Simulation summary

1. monoclinic sodium technetium fluoride Na2TcF7 in C2/c: DFT-r2SCAN electron effective mass along [010] 48 m_e
2. tetragonal Ti-Ru-Ir compound Ti5RuIr4 in P4/mmm: DFT-r2SCAN imaginary part of the dielectric constant due to interband transitions at 0.5 eV 61, imaginary part of the dielectric constant due to interband transitions at 0.75 eV 32, imaginary part of the dielectric constant due to interband transitions at 1 eV 23, imaginary part of the dielectric constant due to interband transitions at 1.25 eV 16, imaginary part of the dielectric constant due to interband transitions at 1.5 eV 15, imaginary part of the dielectric constant due to interband transitions at 2 eV 17
3. monoclinic C14H16Cl2N4O4 in C2/c: r²SCAN+rVV10 effective mass of holes in the b direction 12 m_e, mh* (8° from a) 16 m_e
4. orthorhombic NaCHN4·H2O in Pmma: r²SCAN+rVV10 m*h,a 1.0 m_e, hole mass parallel to the c-axis 1.5 m_e
5. orthorhombic bismuth copper titanium sulfide Bi2CuTiS5 in Cmc2_1: r²SCAN+rVV10 barycentre of the filled part of the Ti 3d band referenced to the Fermi energy -3.33 eV, electron occupation of the 3p subshell per sulfur atom 4.7, barycentre of the filled part of the S 3p band referenced to the Fermi energy -3.99 eV
6. cubic niobium vanadium oxide NbV2O7 in Pa-3: DFT-HSE06 calculated smallest direct gap 0.38 eV
7. monoclinic KRh(SO4)2 in C2/m: DFT-r2SCAN energy above hull (E_hull) 0.0 meV atom⁻¹, cohesive energy Ec 4.40 eV/atom, calculated density 3.43 g/cm3
8. rhombohedral barium scandium oxide Ba3Sc4O9 in R-3: r²SCAN + SOC electronic band gap at the r2SCAN+SOC level 4.10 eV
9. monoclinic barium gadolinium chloride BaGdCl5 in C2/c, Mössbauer hyperfine parameters of 155Gd: r²SCAN+rVV10 Gd Mössbauer isomer shift with respect to a source in SmPd3 0.61 mm/s, nuclear quadrupole coupling constant of gadolinium 3.96 mm/s, EFG tensor eigenvalue Vzz for Gd 9.01 ×10²¹ V/m², ηQ(Gd) 0.88
10. Ag2SbCl8 in C2/m: r²SCAN+rVV10 unscreened free-carrier plasma energy ħω_p 1.44 eV, lowest principal unscreened plasma frequency 0.08 eV, lowest plasmon energy 0.60 eV, interband absorption edge 0.60 eV, transparency bandwidth above the plasmon resonance 0.00 eV, fraction of incident sunlight absorbed by an opaque specimen 77 %
11. monoclinic ordered CsTe0.5S1.5 in P2_1/c: r²SCAN+rVV10 average net Bader charge per Cs atom 0.82 e, average net Bader charge per Te atom 1.12 e, average net Bader charge per S atom -0.92 e
12. trigonal V8Al4CN3 in P-3m1: DFT-r2SCAN ρλ product along the least favorable axis 102 ×10⁻¹⁶ Ω m²
13. monoclinic Cu-Au-Al compound Cu2AuAl2 in C2/m: DFT-r2SCAN ρλ product along the least favorable axis 17.6 ×10⁻¹⁶ Ω m²
14. orthorhombic bismuth titanium oxide Bi2Ti2O7 in Ima2: DFT-r2SCAN electron DOS effective mass 6.6 m_e, effective density of states in the conduction band at 300 K 4.2e+20 per cm³, splitting between the lowest and second-lowest conduction bands 0.00 eV, valence-band hole effective mass 4.1 m_e, mh* (DOS) 4.1 m_e, 300 K effective density of valence-band states NV 2.1e+20 per cm³
15. CeGaSn2Cl8 in P-1: r²SCAN+U shifted to the HSE06 gap direct absorption edge (α = 1 μm⁻¹) 4.82 eV, calculated E_onset − Eg 0.98 eV, direct absorption edge (α = 10 μm⁻¹) 5.71 eV, α at 589 nm (direct transitions only) 0.00 per μm, ideal solar cell efficiency for a 0.5 μm thick absorber with direct absorption only 0.0 %
16. triclinic C12H8CuIN2 in P-1: r²SCAN+rVV10 average net Bader charge per N atom -1.31 e, average net Bader charge per H atom 0.08 e, average net Bader charge per Cu atom 0.54 e, average net Bader charge per C atom 0.17 e, average net Bader charge per I atom -0.50 e
17. rhombohedral titanium molybdenum antimonide Ti3Mo3Sb2 in R32, Mössbauer hyperfine parameters of 121Sb: DFT-r2SCAN Sb isomer shift relative to InSb 3.40 mm/s, nuclear quadrupole coupling constant of antimony -0.64 mm/s, EFG tensor eigenvalue Vzz for Sb 1.45 ×10²¹ V/m², ηQ(Sb) 0.00
18. Y2MgCu2 in C2/c: DFT-r2SCAN electron occupation of the 4d subshell per yttrium atom 2.3, barycentre of the filled part of the Y 4d band referenced to the Fermi energy -1.75 eV, electron occupation of the 3d subshell per copper atom 9.7, barycentre of the filled part of the Cu 3d band referenced to the Fermi energy -3.29 eV
19. monoclinic cesium aluminum telluride CsAlTe2 in C2/c: r²SCAN+rVV10 shifted to the HSE06 gap long-wavelength refractive index 2.24, ε_inf 5.00, refractive index at 589 nm 2.37, long-wavelength Δn 0.119, Δn at 589 nm 0.136, Abbe no. 12
20. cubic vanadium chromium iron silicide VCrFeSi in F-43m: DFT-r2SCAN lightness in the CIE L*a*b* color space 82, color coordinate a* -3, b* value -1, colour coordinate C* (CIELAB) 3
21. rhombohedral ordered K1.5Li1.5As in R-3m: r²SCAN+rVV10 E(VB) − E(VB−1) 0.00 eV
22. monoclinic lithium strontium palladium fluoride LiSrPdF6 in C2: DFT-r2SCAN E_f -2.76 eV/atom
23. rhombohedral Mn-Pd-Au compound MnPd6Au12 in R-3: DFT-r2SCAN EFG tensor eigenvalue Vzz for Mn 1.50 ×10²¹ V/m², ηQ(Mn) 0.00, Mn quadrupolar coupling magnitude 12.0 MHz, maximum manganese nuclear quadrupole resonance (NQR) frequency 3.59 MHz, EFG tensor eigenvalue Vzz for Pd 2.69 ×10²¹ V/m², ηQ(Pd) 0.36
24. Rb2CuBr2Cl2 in Cmce: r²SCAN+rVV10 conduction-band effective mass 4.90 m_e
25. tetragonal Ag-Au compound Ag5Au3 in I-4m2: DFT-r2SCAN unscreened free-carrier plasma energy ħω_p 8.00 eV, lowest principal unscreened plasma frequency 7.87 eV, plasmonic FOM (−Re ε/Im ε) at 633 nm 7.7, fraction of incident sunlight absorbed by an opaque specimen 14 %, visible light transmittance of a 10 nm film 62 %, energy width ΔE of the hyperbolic window 0.00 eV
26. Cs2NaCrO4 in P21: r²SCAN+U electron occupation of the 5p subshell per cesium atom 5.9, centre of gravity of the occupied Cs 5p states with respect to the top of the valence band -9.13 eV, electron occupation of the 3d subshell per chromium atom 4.0, centre of gravity of the occupied Cr 3d states with respect to the top of the valence band -4.94 eV, electron occupation of the 2p subshell per oxygen atom 5.0, centre of gravity of the occupied O 2p states with respect to the top of the valence band -3.86 eV
27. rhombohedral K2SrGeCl6 in R3: r²SCAN+rVV10 E(VB) − E(VB−1) 1.28 eV
28. monoclinic barium beryllium cobalt fluoride BaBe2CoF8 in C2/m: r²SCAN+U energy separation to the next valence band of the same spin 0.09 eV, energy offset to the valence-band maximum of the other spin channel 0.95 eV
29. hexagonal tantalum gallium boride Ta5Ga3B in P6_3/mcm: DFT-r2SCAN optical reflectivity R at 450 nm 51 %, optical reflectivity R at 550 nm 53 %, optical reflectivity R at 633 nm 52 %, optical reflectivity R at 650 nm 52 %
30. monoclinic Sr6Cu(CN2)2N3 in P2_1/c: DFT-r2SCAN compression modulus 63 GPa
31. Ni5RhZn6 in Cmmm: DFT-r2SCAN imaginary part of the dielectric constant due to interband transitions at 0.5 eV 47, imaginary part of the dielectric constant due to interband transitions at 0.75 eV 33, imaginary part of the dielectric constant due to interband transitions at 1 eV 28, imaginary part of the dielectric constant due to interband transitions at 1.25 eV 26, imaginary part of the dielectric constant due to interband transitions at 1.5 eV 23, imaginary part of the dielectric constant due to interband transitions at 2 eV 17
32. C10H14N2NiO6 in P21: r²SCAN+rVV10 electron DOS effective mass 8.9 m_e, effective density of states in the conduction band at 300 K 6.6e+20 per cm³, ΔE to next CB (same spin) 0.00 eV, valence-band hole effective mass 11 m_e, in-plane hole effective mass m*h,∥ 8.2 m_e, mh* (DOS) 6.6 m_e